MACE-MPA-0 (machine-learned potential) predicts that monoclinic Na₃PS₂Se₂ (Cc, monoclinic) (P1 atomic arrangement) (remark: doubtful: the cells may differ in a second way, such as a distortion that only some of them made, so their differences needn't come from the stated change) has a formation energy from the elements of -0.83 eV/atom. r2SCAN+SOC predicts that monoclinic Re₂W₃S₅Se₅ (Cm, monoclinic) (remark: doubtful: it includes the strain energy of another functional's geometry) has a formation energy from the elements of -0.54 eV/atom. PBE predicts that CuGaSi (P-43m) has a formation energy from the elements of 0.09 eV/atom. r2SCAN+D3(BJ) gives alpha-bismuth(III) fluoride (starting from the Fm-3m structure) (remark: doubtful: it includes the strain energy of another functional's geometry) a formation energy from the elements of -2.45 eV/atom. Measurements on it find a formation enthalpy of -904 kJ/mol (cubic).